| Crystal | Symmetry | Case | Functional | Remark | Result | measured |
|---|---|---|---|---|---|---|
| lanthanum hafnium zirconium oxide (La4HfZr2O12) | R-3 | - | PBEsol | - | harmonic mean of the directional hole effective masses 1.082 mₑ | - |
| SnSiC2 | P3m1 | +2.4% biaxial strain in the (0001) plane, other dimensions held | PBEsol | - | harmonic mean of the directional hole effective masses 0.404 mₑ | - |
| LiYPCl | R3m | - | r2SCAN+rVV10 | doubtful | harmonic mean of the directional hole effective masses 1.641 mₑ | - |
| yttrium scandium tantalum oxide (YScTa2O8) | P2 | +1.6% biaxial strain in the (001) plane, other dimensions held | AM05 | doubtful | harmonic mean of the directional hole effective masses 2.173 mₑ | - |
| ordered AlAs0.5Sb0.5 | Pmn2_1 | - | LDA | - | harmonic mean of the directional hole effective masses 0.336 mₑ; Voigt–Reuss–Hill shear modulus 36.94 GPa; Hill-averaged Young's modulus 92.97 GPa; Poisson's ratio from the Hill-averaged bulk and shear moduli 0.258; empirically estimated Vickers hardness 5.578 GPa | - |
| Sn2GeSeTe2 | P3m1 | +1% biaxial strain in the (0001) plane, other dimensions held | PBEsol | doubtful: the gap is so narrow that the bands may be inverted | harmonic mean of the directional hole effective masses 0.200 mₑ | - |
| ZrGeO4 | P21 | - | r2SCAN | doubtful | harmonic mean of the directional hole effective masses 2.570 mₑ | - |
| CaCo2O4 | Pnma | - | r2SCAN | doubtful | harmonic mean of the directional hole effective masses 7.212 mₑ | - |
| TiO2-II | Pbcn | - | PBEsol | - | harmonic mean of the directional hole effective masses 1.478 mₑ | TiO2 (anatase, I41/amd): hole mass = 0.8 m_e |
| potassium lithium niobium oxide (KLiNb2O6) | C2 | +2.4% biaxial strain in the (001) plane | rSCAN | doubtful | harmonic mean of the directional hole effective masses 1.949 mₑ | - |
| ordered Hf0.25Ti0.75O2 | Immm | +2.25% biaxial strain in the (001) plane, other dimensions held | GFN1-xTB (tight binding) | - | harmonic mean of the directional hole effective masses 0.821 mₑ; E(ε) − E(0) 11.14 meV/atom; half-trace of the in-plane stress tensor (compression negative) 7.670 GPa | - |
| ordered GaP0.5As0.5 | P-4m2 | - | PBE | - | harmonic mean of the directional hole effective masses 0.122 mₑ | - |
| ordered Cs0.75Li0.25Ge | Pnma | - | mBJ | - | harmonic mean of the directional hole effective masses 0.958 mₑ | - |
| yttrium scandium gallium nitride (Y3Sc2GaN6) | P3m1 | - | r2SCAN | - | harmonic mean of the directional hole effective masses 0.546 mₑ | - |
| thallium gallium diselenide | I222 | +2% uniaxial strain along [010] | PBE | - | harmonic mean of the directional hole effective masses 0.552 mₑ; E(ε) − E(0) 0.838 meV/atom; tension-positive uniaxial stress 0.516 GPa | - |
| olivine lithium manganese phosphate | - | -1.5% uniaxial strain along [001] | PBEsol | not the ground state | harmonic mean of the directional hole effective masses 3.099 mₑ; highest spin moment of any atom 4.501 μB; E(ε) − E(0) 1.244 meV/atom; tension-positive uniaxial stress -2.202 GPa | unstrained LiMnPO4 (olivine, Pnma): ordered moment = 5.2 μB (for Mn, neutron diffraction) |